DFT results

crystal & system & method & remark & result \\
\hline
substitutional N on an O site near the amorphous Al2O3/amorphous In3GaZn2O8 interface & 6.9 Å into the amorphous In3GaZn2O8 from interface 1, at a site bonded to 1 Ga + 1 In + 2 Zn & HSE06 & one site in one model; a metastable level; the glass itself may hold the carrier; includes a wider rearrangement of the stack; not converged with the cell's size; this method missed its lab check & thermodynamic transition level ε(+3/+2) relative to the valence band maximum of amorphous In3GaZn2O8 1.85 eV; (+3/+2) charge transition level below the CBM of amorphous In3GaZn2O8 0.41 eV; thermodynamic transition level ε(+3/+2) relative to the valence band maximum of amorphous Al2O3 1.73 eV; (+3/+2) charge transition level below the CBM of amorphous Al2O3 3.71 eV; thermodynamic transition level ε(+2/+1) relative to the valence band maximum of amorphous In3GaZn2O8 1.94 eV; (+2/+1) charge transition level below the CBM of amorphous In3GaZn2O8 0.32 eV \\
substitutional Ti on an In site near the amorphous HfO2/amorphous In3GaZn2O8 interface & 0.9 Å into the amorphous In3GaZn2O8 from interface 2, at a site bonded to 6 O & HSE06 & one site in one model; one charge is only metastable; the glass itself may hold the carrier & thermodynamic transition level ε(+1/0) relative to the valence band maximum of amorphous In3GaZn2O8 3.16 eV; (+1/0) charge transition level below the CBM of amorphous In3GaZn2O8 -0.89 eV; thermodynamic transition level ε(+1/0) relative to the valence band maximum of amorphous HfO2 3.15 eV; (+1/0) charge transition level below the CBM of amorphous HfO2 2.40 eV \\